r2SCAN+rVV10 predicts that PbMgSe₂ (R3m, no. 160) has an electron effective mass m* of 0.35 m0.

SCAN predicts that Cs2SrSn2SeS3 (Cm) (remark: doubtful: it includes the strain energy of another functional's geometry) has a formation energy per atom of -1.26 eV per atom.

HSE gives InVO₂ (R-3m, no. 166) a density of states N(E) averaged over approximately EF ± 0.2 eV of 0.033 states/eV per atom, a spin polarization near the Fermi level of -25.08 %, a polycrystalline shear modulus in the Voigt-Reuss-Hill approximation of 48.26 GPa, a polycrystalline Young's modulus (Hill) of 130.7 GPa, an elastic stiffness coefficient c11 of 196.5 GPa and an elastic stiffness coefficient c12 of 135.0 GPa.

GGA-PBEsol predicts that In2Al3As5 (I-4m2) (remark: doubtful) has a static dielectric constant ε0 of 13.8.

PET-OMAD-S (machine-learned potential) predicts that K₂Te₅ (C2/m, no. 12) has a polycrystalline shear modulus in the Voigt-Reuss-Hill approximation of 8.88 GPa, a polycrystalline Young's modulus (Hill) of 23.13 GPa, a Poisson's ratio νH in the Hill approximation of 0.302, a longitudinal acoustic velocity (polycrystalline average) of 2.567 km s⁻¹, a transverse acoustic velocity vT in polycrystalline form of 1.366 km s⁻¹ and a Debye temperature (elastic) of 138.0 K.

GGA-PBEsol predicts that LaYAuPd (F-43m) has a density of states N(E) averaged over approximately EF ± 0.2 eV of 0.813 states/eV per atom, a ⟨vF⟩ of 4.519 10⁵ m/s, a polycrystalline shear modulus in the Voigt-Reuss-Hill approximation of 14.99 GPa, a polycrystalline Young's modulus (Hill) of 42.47 GPa, an elastic stiffness coefficient c11 of 109.9 GPa and an elastic stiffness coefficient c12 of 72.82 GPa.

N12 predicts that MgMn₂Au₂Sn (Imm2, no. 44) (remark: not the ground state; doubtful: it relaxed to a cell whose proportions differ from the given one's by over 8%) has a density of states N(E) averaged over approximately EF ± 0.4 eV of 0.848 states/eV per atom, a spin polarization near the Fermi level of -40.80 %, a largest on-site spin moment of 3.276 μB and an enthalpy of mixing ΔH_mix from the F-43m end members MgMn₄Sn and MgAu₄Sn of 127.5 meV per atom.

HSE gives Y2Ag2Se3S (Cm) an avg. distance from S to its 5 NNs of 2.709 angstrom and an avg. distance from Se to its 5 NNs of 2.807 angstrom.